Compound & Case & Functional & Remark & Result \\
\hline
cubic SiC (3C, F-43m) doped with 4.5×10²⁰ cm⁻³ P (0.926% of the C sites) & periodic array of neutral dopants, at the undoped r2SCAN lattice, no spin-orbit coupling & r2SCAN & not checked against measurements & number of conduction electrons per impurity atom 1 \\
fluorinated α-Al$_2$O$_3$(0001) with 15.3×10¹⁴ F/cm² & reaction Al* + 3 F* + 3 C2H6(g) → Al vacancy + Al(C2H5)3(g) + 3 HF(g) at a top Al atom (originally bonded to 3 O and 3 F), 1.37 nm² cell & rev-vdW-DF2//r2SCAN+rVV10 & r2SCAN+rVV10 missed its lab check on which materials etch & overall reaction energy per atom removed 10.00 eV \\
w-Zn$_{0.67}$Mg$_{0.33}$O:Be with Be at 8.33% of cation sites & stress-free, one quasi-random Zn28Mg16Be4O48 cell, lowest unconstrained path found for polarization reversal in 48 formula units & HSE06 on r2SCAN+rVV10 geometries & - & calculated energy gap (at the transition state) 3.5 eV \\
adsorbed AlHF$_2$ on Al/Rh-terminated RhAl(110) & - & r2SCAN+rVV10//rev-vdW-DF2 & the same calculation in rev-vdW-DF2 missed its lab check on binding energies & harmonic ΔG$_{ads}$ at 200 °C, 10 Pa -1.75 eV; harmonic ΔG$_{ads}$ at 300 °C, 10 Pa -1.50 eV; harmonic ΔG$_{ads}$ at 400 °C, 10 Pa -1.24 eV \\
amorphous InGaZnO$_4$ quenched at 3 K/ps & Ga atom (bonded to 5 O; 2.91 Å from the defect) at interstitial H (charge +1; as a hydroxyl; nearest metals Zn at 2.4 Å, Zn at 2.5 Å, In at 2.6 Å, Ga at 2.9 Å and In at 3.0 Å) & LAK on r2SCAN geometries & such values missed their lab check; a learned potential made the glass; includes a lasting rearrangement of the glass & nuclear quadrupole coupling constant C_Q of ⁷¹Ga -21.8 MHz \\
Si–Si scission by aqueous NH$_4$⁺/HF$_2$⁻ in Si(SiH$_3$)F$_2$-SiH$_3$ (Si cluster model) & 3 further explicit waters, etchant at 1 mol/L, its parts already together, an alternative to the lowest path found, associative path & ωB97M-V/C-PCM//B3LYP-D4 & this method missed its lab check; rough, as a constrained structure stands in for a saddle & largest free energy barrier at 25 °C measured from the reactants or any preceding minimum 76.2 kJ/mol \\
gas-phase reaction WF6 + Si(OOH)(OSiH3)3 → W(OOSi(OSiH3)3)F5 + HF & second reactant: a molecular model of a hydroperoxide; surface modeled: silica & transition-state theory with Eckart tunneling on ωB97M-V//ωB97X-D3(BJ) & not checked against measurements & common logarithm of the limiting high-pressure reaction probability per collision at 100 °C -16.8; common logarithm of the limiting high-pressure reaction probability per collision at 200 °C -14.6; common logarithm of the limiting high-pressure reaction probability per collision at 300 °C -13.3; common logarithm of the limiting high-pressure reaction probability per collision at 400 °C -12.3 \\
amorphous multicomponent oxide with In, Ga and Zn cations in a mole ratio of 3:1:2 & In atom (with a share of the trapped electrons; neighbours O at 2.15, 2.27, 2.36 and 2.39 Å; nearest metal Zn at 2.91 Å; 2.65 Å from the defect) at interstitial H (charge -1; as a hydroxyl; nearest metals Zn at 2.3 Å, Zn at 2.5 Å, In at 2.6 Å, In at 2.6 Å and In at 2.9 Å) & r2SCAN ΔSCF & not checked against measurements; a learned potential made the glass; it may ionize in a larger cell; metals trap two of the electrons, and in HSE06 such forms are almost never as stable as charge +1; without the cell's charged background, about 0.2 eV higher per unit of positive charge & ΔBE(In 3d) relative to the In mean in the defect-free film -0.33 eV \\